Computed values

[ωB97X-D3(BJ)] gaseous RuO2Br⁺, triplet, cation of: bromodioxoruthenium (remark: a ground state's spin is unsure): ω_harm (mode 1 of 6, numbered by increasing wavenumber) = 89 cm⁻¹, ω_harm (mode 2 of 6, numbered by increasing wavenumber) = 149 cm⁻¹, ω_harm (mode 3 of 6, numbered by increasing wavenumber) = 282 cm⁻¹, ω_harm (mode 4 of 6, numbered by increasing wavenumber) = 361 cm⁻¹, ω_harm (mode 5 of 6, numbered by increasing wavenumber) = 995 cm⁻¹, ω_harm (mode 6 of 6, numbered by increasing wavenumber) = 1102 cm⁻¹
[PBE0-D3(BJ)//ωB97X-D3(BJ) (ωB97X-V for some structures)] intermediate species in the vapor-phase ligand exchange of NiCl2 with Al(CH3)3 producing Ni(CH3)Cl and Al(CH3)2Cl, triplet, with both the old and the new bonds (remark: not checked against measurements): enthalpy relative to the separated reactants at 298 K = -145.8 kJ/mol